DFT results

compound & space group & case & theory & remark & isotropic hyperfine constant a(²⁹Si) [MHz] & ²⁹Si anisotropic HFCC A_aniso (A∥ = A_iso + 2A_aniso) [MHz] \\
\hline
4H-SiC & - & Mo interstitial defect (Mo(i)), 4H polytype, charge +1, spin 1/2, about C3v symmetry, nucleus: Si with 4 C at 1.86 to 1.89 Å, 4.91 Å from the atom with the most spin, mean of 3 alike & r2SCAN on HSE06 geometries & the isotropic part lacks core polarization & -6.31 & -0.39 \\
diamond cubic Si & Fd-3m & In on Si's site next to S on Si's site, charge 0, spin 1/2, about C3v symmetry, nucleus: Si with 4 Si at 2.36 Å, 4.49 Å from the atom with the most spin, mean of 3 alike & HSE06 & probably depends on the cell's size; the isotropic part lacks core polarization & -7.71 & 0.05 \\